Calculated properties

Within DFT-PBEsol, Y,Sc-codoped m-Hf0.5Zr0.5O2 (P21/c), 6.25% Y and 6.25% Sc per cation site, compensating V_O on 3.12% of O sites (relaxed lattice parameters and positions (zero stress), one Hf14Zr14Y2Sc2O62 SQS, no configurational averaging) (remark: not checked against measurements; the polar phase is strongly distorted) is found to have a total energy relative to the ferroelectric orthorhombic phase (Pca21) of -35.0 meV per formula unit.